{"formula": "PdIrCo4Pt2", "sg": "P2/m", "xc": "MACE-MPA-0 (machine-learned potential)", "atomic volume [Å^3/atom]": 13.5}